Computed values

aluminum dopant replacing silicon at film site 6, next to 5 Ti and 3 Si atoms, in sample 1 of an amorphous Ti0.33Si0.67 contact to silicon | r2SCAN (VASP, relaxed) | segregation energy ΔE_seg vs. bulk -1.03 eV | change in electron barrier height (ΔΦB,n) -0.0133 eV | added volume ΔV from the dopant 6.08 Å³
Al_Si at the a-Ti0.33(Si,Ge)0.67/Si0.5Ge0.5 contact (sample 4, plane 5, site 1, neighbours: 1 Ge, 3 Si) | PET-MAD (a learned potential, unrelaxed) | segregation energy ΔE_seg vs. bulk 0.0544 eV